TiB<sub>3</sub>N<sub>4</sub> (Pm) | DFT-HSE06 | density of states within about 0.2 eV of the Fermi level: 0.142 states/eV per atom | shear modulus (Hill average): 171.4 GPa | Young's modulus (Hill average): 422.9 GPa | Poisson's ratio (Hill average): 0.234 | longitudinal speed of sound in a polycrystal: 11.57 km/s | transverse speed of sound in a polycrystal: 6.819 km/s